Computed values

* low-density non-crystalline InGaZnO4 (mass density 4.75 g/cm³), O atom (neighbours In at 2.11 Å (which has 5 O), In at 2.14 Å (6 O), In at 2.17 Å (5 O), In at 2.23 Å (5 O)), defect-free, quenched sample 3, rearranged to a lower form, 1 eV broadening, energy scale calibrated to ZnO's measured peak: r2SCAN with half a core hole (remark: not checked against measurements; a learned potential made the glass) peak cross-section of the O K-edge absorption (1st of 2 peaks) 0.94 Mb, peak cross-section of the O K-edge absorption (2nd of 2 peaks) 1.07 Mb
* α-cristobalite SiO2(101) with 4.9 single silanols per nm², surface O atom (bonded to H and Si, and to Ga of the adsorbate; donating an H bond to O; 0.1 Å below the adsorbate-free surface's top heavy atom) beside the adsorbed product of the step O-H* + GaEt3 → O-GaEt2* + C2H6, coverage 0.61 per nm²: r2SCAN+rVV10 (remark: the product may have lower forms) bond length O-H 0.97 Å, bond length O-Si 1.66 Å, bond length O-Ga (to the adsorbate) 2.25 Å, hydrogen-bond length from H to its acceptor (donated to O) 2.23 Å